the aqueous cleavage of the Si-O bond of Si(OSiH3)3-OH (a cluster model of SiO2) by F⁻, 3 further explicit waters, etchant at 1 mol/L, associative path by PBE0-D3(BJ)/SMD//B3LYP-D4 (remark: this method missed its lab check; the change with temperature is unreliable) -> decadic logarithm of the Eyring–Polanyi rate per bond in s⁻¹ at 80 °C with etchant at 1 mol dm⁻³ -2.9
Ti3SiC2 (#194), vacancy-mediated molybdenum diffusion, occupying the Si lattice site, associated with a missing Si atom by optB86b-vdW on r2SCAN geometries (remark: not checked against measurements) -> impurity–vacancy binding energy (positive if attractive) 0.01 eV
cubic Y2O3 (Ia-3), Hf on Y's site, charge 0, spin 1/2, on the Y site with 6 O at a mean 2.28 Å, about C1 symmetry, nucleus: O with 4 Y at 2.22 to 2.29 Å, 2.24 Å from the atom with the most spin by PBEsol on HSE06 geometries -> isotropic part of the ¹⁷O hyperfine tensor -13.3 MHz, ¹⁷O dipolar hyperfine coupling T (A∥ = a_iso + 2T) -2.92 MHz, oxygen-17 quadrupole coupling constant (QCC) -0.85 MHz, site spin magnetisation (Voronoi-cell integration) 0.059 electrons
melt-quenched amorphous InGaZnO4 (quench rate 270 K/ps), O atom (bonded to 2 In, 1 Ga and 1 Zn; to 1 In, 1 Ga and 1 Zn without the defect; 3.67 Å from the defect) at an O vacancy with one H 3.5 Å away (charge -1; as H on metal; the missing O was bonded to 1 In and 3 Zn; the metals nearest to the vacant site are In at 1.6 Å, In at 1.8 Å, Zn at 2.0 Å, Zn at 3.6 Å and In at 3.9 Å) by HSE06 on r2SCAN geometries (remark: such values missed their lab check; a learned potential made the glass; metals trap two of the electrons, and in HSE06 such forms are almost never as stable as charge +1; includes a lasting rearrangement of the glass) -> ¹⁷O quadrupolar coupling constant C_Q 4.31 MHz
inward C diffusion at the C54 TiSi2(131) surface with Si/Ti termination, axis order a < b < c, 1.4 C·nm⁻², most stable surface site → most stable subsurface site within the first 2.15 Å by r2SCAN+rVV10 + harmonic transition-state theory on rescaled rev-vdW-DF2 geometries and vibrations (remark: not checked against measurements; the highest saddle may be that of a move along the surface; rough, as the saddle is mainly a motion of other atoms; the saddle leads to a state with a displaced host atom) -> rate constant at 200 °C expressed as log₁₀(k/s⁻¹) 6.0, rate constant at 300 °C expressed as log₁₀(k/s⁻¹) 7.2, rate constant at 400 °C expressed as log₁₀(k/s⁻¹) 8.0
gas-phase reaction MoCl5 + Si(OCH3)(OSiH3)3 → Mo(CH3O)Cl4 + SiCl(OSiH3)3, second reactant: a molecular model of a methoxy group; surface modeled: silica by ωB97X-D3(BJ) -> change in entropy from reactants to products at 298 K and 1 bar 4.2 J/(mol K)
gas-phase dissociation PdF(acac)⁺ → PdF + acac⁺ (rearranged), acac: acetylacetonato by ωB97M-V//ωB97X-D3(BJ) (remark: not checked against measurements) -> dissociation energy (T = 0 K) 2.15 eV
amorphous In-Ga-Zn oxide (In:Ga:Zn = 2:1:3), In atom (neighbours O at 2.13, 2.19, 2.19, 2.22 and 2.23 Å; H at 1.97 Å; nearest metal Zn at 2.96 Å; 1.97 Å from the defect) at an O vacancy holding one H (charge +1; as H on metal; the missing O was bonded to 4 In; nearest metals In at 2.1 Å, In at 2.2 Å, In at 2.4 Å, In at 2.7 Å and Zn at 3.0 Å) by r²SCAN (remark: such values missed their lab check, which had only other elements; a learned potential made the glass) -> ¹¹⁵In C_Q 167 MHz, EFG asymmetry parameter η 0.42
Ir(111), with a quarter layer of O in fcc hollows (2×2), Cl atom (bonded to Si) of intact adsorbed SiCl2, coverage 0.98 per nm² by r2SCAN on r2SCAN+rVV10 geometries (remark: a bond of the surface opens) -> ground-state Bader charge of Cl -0.73 e, q_Bader(Cl) with the core hole (hole charge included) -0.03 e, increase in the adsorbate's Bader electron population with the core hole (an overestimate of the charge transfer) 0.70
amorphous Al2O3 on amorphous InGaZn4O7, O atom (bonded to 1 N at 1.54 Å and 2 Al at 1.77 to 1.84 Å; bonded to the added N; 5.1 Å into the amorphous Al2O3 from the interface) at an O vacancy with added N (charge +1; 5.3 Å into the amorphous Al2O3 from the interface) in a stack by HSE06 ΔSCF (remark: atoms' shifts narrowly missed their lab check; one small model of the interface) -> O 1s CLS vs. mean BE inside defect-free a-Al2O3 1.96 eV
amorphous Ga-Zn oxide (Ga:Zn = 5:1), O atom (bonded to 2 Ga and 1 Zn; 3.06 Å from the defect) at an O vacancy with one H 2.2 Å away (charge -1; as H on metal; the missing O was bonded to 2 Ga and 1 Zn; the metals nearest to the vacant site are Ga at 1.6 Å, Ga at 1.7 Å, Zn at 2.4 Å, Ga at 3.0 Å and Ga at 3.1 Å) by r²SCAN (remark: not checked against measurements; a learned potential made the glass; metals trap two of the electrons; without the cell's charged background, about 0.2 eV higher per unit of positive charge; with the core hole its sign may differ) -> initial-state contribution to the O 1s binding energy shift from the average over O atoms in the defect-free film 0.31 eV, O 1s binding energy shift without final-state effects, relative to the same atom in the absence of the defect 0.21 eV
the reaction Zr(CH3O)(MeCp)2(CH3)* → Zr(CH3O)(MeCp)2(CH2)* + H* on Al-terminated D023-ZrAl3(110) by optB88-vdW//rev-vdW-DF2 (remark: the same calculation in rev-vdW-DF2 missed its lab check) -> E_a from the adsorbed reactant 0.72 eV, transition-state energy referenced to the vapor-phase reactant -0.75 eV
heavily doped GaP (F-43m) with 1.56% substitution of Ga by Ge ([Ge] = 3.9×10²⁰ cm⁻³), periodic dopants in charge state q = 0, undoped lattice parameters from r2SCAN, w/o SOC by r²SCAN (remark: not checked against measurements; its carriers are neither clearly free nor bound) -> conduction band energy at the L point with respect to the CBM in the pristine host 0.184 eV, E_c(Γ) − E_CBM in the undoped host 0.486 eV
tetragonal TiBaO3 (#99), barium-site zirconium (Zr(Ba)) by HSE06 (remark: the perfect host is probably unstable at 0 K; less sure for a partly filled d or f shell; the host's gap is unsure) -> (+/2+) level's depth below the conduction band minimum 0.06 eV
a-In–Ga–Zn–O with cation ratio In:Ga:Zn = 4:1:1, Ga atom (neighbours O at 1.82, 1.83, 1.84 and 1.98 Å; nearest metal Ga at 3.11 Å; 2.52 Å from the defect) at interstitial H (charge +1; as a hydroxyl; nearest metals Zn at 2.4 Å, Ga at 2.5 Å, In at 2.6 Å, In at 2.8 Å and In at 2.9 Å) by r²SCAN (remark: not checked against measurements; a learned potential made the glass; without the cell's charged background, about 0.2 eV higher per unit of positive charge; with the core hole its sign may differ) -> initial-state contribution to the Ga 1s binding energy shift from the average over Ga atoms in the defect-free film 0.56 eV, Ga 1s binding energy shift without final-state effects, relative to the same atom in the absence of the defect 0.43 eV
interstitial hydrogen near the interfaces of SiO2 with the two polar faces of 4H-SiC (model 3), 2.3 Å into the 4H-SiC from interface 2, the C face, (000-1), of 4H-SiC against SiO2, bonded to 1 C at charge +1, bonded to 3 Si at charge -1 by HSE06 (remark: one site in one model; shallow levels aren't counted; its depth differs with its charge) -> stable charge state at the VBM of 4H-SiC 1 e, most stable charge state when E_F lies at the CBM of 4H-SiC -1 e
m-ZrO2, titanium-fluorine pair (Ti(Zr)–F(i)), charge -2, spin 1/2, about C1 symmetry, nucleus: Zr with 7 O at 2.03 to 2.33 Å, 3.74 Å from the atom with the most spin by HSE06 (remark: not checked against measurements) -> ⁹¹Zr quadrupole coupling constant C_Q -35.1 MHz, EFG asymmetry parameter η 0.08
monoclinic Hf0.5Zr0.5O2, space group P21/c, with Ge on 6.25% and Ce on 6.25% of cation sites, zero external stress, random alloy modelled by one Hf14Zr14Ge2Ce2O64 SQS by r2SCAN+rVV10 -> effective coordination number around Ge 5.1, mean bond length of germanium atoms 1.904 Å, effective coordination number around Hf 6.5, mean bond length of hafnium atoms 2.124 Å, effective coordination number around Zr 6.4, mean bond length of zirconium atoms 2.126 Å
InP (indium phosphide), nitrogen-hydrogen pair (N(P)–H(i)), charge 0, spin 1/2, about C3v symmetry, nucleus: P with 4 In at 2.55 Å, 2.55 Å from the atom with the most spin, mean of 3 alike by PBEsol on HSE06 geometries (remark: the isotropic part lacks core polarization; in a test radical the isotropic part was over 25% off the all-electron value) -> isotropic hfcc a(³¹P) 93.9 MHz, ³¹P dipolar HFC A_dip (A∥ = A_iso + 2A_dip) 16.0 MHz
a (100) superlattice of anatase TiO2 and SnO2, 3 and 1 cation planes in turn, stress-free, space group Pmma, the ideal anatase cell's axes by PBEsol (remark: the same calculation in r2SCAN+rVV10 missed its lab check) -> soft-mode frequency along the a axis 123 cm^-1, soft-mode wavenumber along b 43 cm^-1, frequency of the c-polarised soft phonon 298 cm^-1, soft-mode dielectric strength normalised to the sum over all polar phonons (E ∥ a) 0.55, relative weight of the soft mode in the phonon part of the permittivity (E ∥ b) 0.20, soft-mode fraction of the ionic dielectric constant along c 0.47
γ-InSe (R3m) with 3.12 % of the In atoms substituted by Si, i.e. 5.3×10²⁰ Si per cm³, bulk layered crystal, periodic neutral dopants, site beside 3 Se and 1 In (upper half of its layer, along z), undoped r2SCAN+rVV10 lattice, site symmetry 3m, no SOC by r2SCAN on r2SCAN+rVV10 geometries (remark: the same calculation in HSE06 missed its lab check; another form is close in energy, and other methods may prefer it) -> theoretical change in E_g with doping (host-like valence edge to host-like conduction edge) -0.046 eV
ZrC (zirconium carbide) (#225), vacancy-mediated silver diffusion, occupying the C lattice site, associated with a missing C atom by r²SCAN (remark: this method missed its lab check) -> diffusion activation energy at constant vacancy concentration 3.29 eV
a-InGaO (In:Ga = 1:5), O atom (bonded to 2 In and 1 Ga; 2.29 Å from the defect) at interstitial H (charge -1; as H on metal; nearest metals In at 1.8 Å, In at 2.0 Å, Ga at 2.8 Å, Ga at 2.8 Å and In at 3.2 Å) by r²SCAN (remark: not checked against measurements; a learned potential made the glass; usually not the lowest form at this charge; includes a lasting rearrangement of the glass; without the cell's charged background, about 0.2 eV higher per unit of positive charge; with the core hole its sign may differ) -> initial-state contribution to the O 1s binding energy shift from the average over O atoms in the defect-free film -0.23 eV, O 1s binding energy shift without final-state effects, relative to the same atom in the absence of the defect -0.19 eV
HfZrO4 (hafnium zirconium oxide) (#7), magnesium-vacancy pair (Mg(Hf)–V(O)), O site, CN = 2 Hf + 2 Zr, ⟨d⟩ = 2.19 Å, M = 1 μB (q = -1) and 0 μB (q = -2), metastable geometry for q = -1 by HSE06 (remark: such barriers missed their lab check, and real ones can be far lower) -> electron capture barrier E_b (classical, CCD, initial charge state q = -1) 0.05 eV, nonradiative electron capture barrier in the Marcus approximation, charge state -1 before capture 0.04 eV
hydroxylated monoclinic HfO2(-111), with 2.3 terminal OH and 2.3 bridging OH per nm², reaction O-H* + SiH3Me → O-SiH2Me* + H2 (first ligand exchange), 1.31 nm² cell by r2SCAN+rVV10 (remark: not checked against measurements) -> reactant adsorption energy (negative if bound) -0.64 eV, net energy change from isolated reactants to isolated products -1.07 eV, ΔE from infinitely separated reactants to infinitely separated products for the best of the sites tested -1.39 eV, reaction energy from isolated reactants to adsorbed products (before desorption) -1.28 eV, energy of desorption of the volatile reaction product 0.22 eV
elementary step SiH2I2* → SiH2I* + I* on the Si termination of tetragonal WSi2(112) at 8.0 nm⁻² Cl precoverage, cell cross-section 1.24 nm^2 by RPBE//rev-vdW-DF2 (remark: the surface itself rearranges; the layer rearranges into a lower form than its reference; the layer has a lower arrangement that the search missed; counts from the reactant's rearranged layer; the top may be too high, as its layer is in a higher form than the reactant's; may include a further rebuilding of the surface; no saddle, and the path may rise further; the reactant is unbound in this method, so this means little) -> E_max(proposed path) − E(adsorbed reactant) 3.81 eV
aqueous species Sc(C6H5O2)(H2O)6²⁺, pentagonal bipyramidal, singlet, ligand bound by 1 phenolic O, protonated at phenolic O; ligand, in any protonation state: catecholate by ωB97M-V/SMD//B3LYP-D4 with no outer waters -> HOMO energy level (E_HOMO) -8.245 eV, lowest unoccupied MO energy (orbital may be spatially diffuse) 0.351 eV, implicit solvation energy -883.4 kJ mol⁻¹, μ (center-of-mass origin) 21.88 D
gaseous WO2(NEt2)2, name: bis(diethylamido)dioxotungsten by G0W0@ωB97X-D3(BJ)//ωB97X-D3(BJ) (remark: not checked against measurements) -> binding energy of occupied level 19 counted down from the HOMO, degenerate levels counted once 16.3 eV, binding energy of occupied level 20 counted down from the HOMO, degenerate levels counted once 16.8 eV, binding energy of occupied level 21 counted down from the HOMO, degenerate levels counted once 19.3 eV, binding energy of occupied level 22 counted down from the HOMO, degenerate levels counted once 21.1 eV, binding energy of occupied level 23 counted down from the HOMO, degenerate levels counted once 23.1 eV, binding energy of occupied level 24 counted down from the HOMO, degenerate levels counted once 24.7 eV
ZrN (zirconium nitride) (#225), zirconium-site hafnium (Hf(Zr)), chemical potentials bounded by the elemental phases or spontaneous vacancy formation, competing compounds not considered by PBEsol on r2SCAN geometries (remark: not checked against measurements) -> solution energy of Hf under Zr-rich conditions, relative to bulk Hf -0.38 eV, solution energy of Hf under N-rich conditions, relative to bulk Hf -3.36 eV
4H-SiC (#186), chlorine-phosphorus pair (Cl(C)–P(Si)), 4H polytype, charge +2, Cs symmetry, local vibrational mode: the highest of 3, mostly of atoms other than the defect's P, in a phonon gap by RPBE at r2SCAN's lattice (remark: its lab check passed, but had no case like this) -> ω_harm 697 cm^-1
antiferrodistortive TiSrO3, titanium-site osmium (Os(Ti)), charge -1, spin 1/2, about C4h symmetry, nucleus: Ti with 6 O at 1.85 to 2.02 Å, 3.87 Å from the atom with the most spin, mean of 2 alike by PBEsol on HSE06 geometries (remark: not checked against measurements; some of the distortion may be the host's own) -> ⁴⁷Ti quadrupolar coupling constant -9.90 MHz
bare Cu(100), Cl atom (in Cl3Si; bonded to Si, and to Cu of the surface; one of 2 alike) of reacted SiCl4 (split into Cl3Si (on Cu) and Cl (on Cu)), coverage 0.99 per nm² by PBEsol ΔSCF on r2SCAN+rVV10 geometries (remark: its lab check passed, but had no case like this; other products may be lower) -> binding energy of the Cl 2p3/2 photoemission line (zero at the Fermi level, calibrated using one measured line) 199.19 eV